Calculated properties

At the DFT-LDA level, a (100) slab of beta-tin (I41/amd, no. 141) (17.3 Å thick film) shows a DOS within ~0.2 eV of EF of 0.483 states/eV per atom. At the PET-OMAD-S (machine-learned potential) level, W2MoO9 (tungsten molybdenum oxide) (P-3m1, no. 164) shows a Voigt–Reuss–Hill shear modulus of 120.5 GPa, a Hill Young's modulus EH of 307.0 GPa, a C11 of 382.4 GPa, a C12 of 114.4 GPa, a C13 of 183.7 GPa and a C33 of 313.1 GPa. At the PBE0@PBE level, a neutral Na-on-Li antisite in NaLiNb2O6 (R3) (40-atom cell) shows a calculated max. energy gap near EF of 5.744 eV and a calculated energy separation between the highest filled and lowest empty states of 5.744 eV. At the r2SCAN+D4 level, a (001) slab of α-magnesium hydride (13.5 Å thick film) shows a calculated lowest direct bandgap of 4.603 eV. According to DFT-LDA, ordered HgSe0.25S0.75 (P-43m, no. 215) has a calculated band gap of 0.0 eV. At the revPBE level, a (11-20) slab of CoAg intermetallic (R-3m, no. 166) (5.4 Å thick film) shows a DOS within ~0.2 eV of EF of 1.192 states/eV per atom, an electron spin polarization in an energy window around EF of -72.30 % and a maximum site-projected spin moment of 1.953 μB. At the DFT (PBE) level, NbV3O8 (niobium vanadium oxide) (P2/m, no. 10) shows a lattice parameter a of 4.658 Å, a b-axis lattice constant of 2.951 Å, a c of 9.308 Å, a density of 4.851 g/cm^3, a mean NN distance of 1.923 Å and a cell angle beta (conventional cell) of 90.90 °. At the r2SCAN+SOC level, a neutral Hf-on-Nb antisite in HfNbCN (R3m) (28-atom cell) shows a DOS within ~0.4 eV of EF of 0.277 states/eV per atom.